Calculated properties

InGaZnO4 (amorphous, low density, 4.75 g/cm³), O atom (neighbours Zn at 1.92 Å (which has 4 O), Zn at 1.95 Å (4 O), In at 2.04 Å (2 O); 3.54 Å from the defect) at an O vacancy holding one H (charge 0; as H on metal; the missing O was bonded to 2 In and 1 Ga; nearest metals Ga at 1.8 Å, In at 2.0 Å, In at 3.0 Å, Zn at 3.1 Å and In at 3.8 Å); DFT (r2SCAN) (remark: a learned potential made the glass; this form is never the stable one in HSE06); l = 0 component of the spin population in the atom's PAW augmentation sphere: 0.007 electrons; np↑ − np↓ within the atomic PAW sphere: 0.119 electrons
Si_Sc substitutional defect at the coincidence-site interface of Al3Sc(111) and Ta-terminated WC-structured TaN(0001), one solute atom per 0.87 nm², matched at 1:4 surface cells, rotated by 0°, TaN strained by -1.6% and -1.6%; DFT (r2SCAN) (remark: not checked against measurements; an idealized interface, with no sites tried inside the TaN); solute binding energy at the most stable site relative to a substitutional site in bulk Al3Sc, negative if bound: -1.18 eV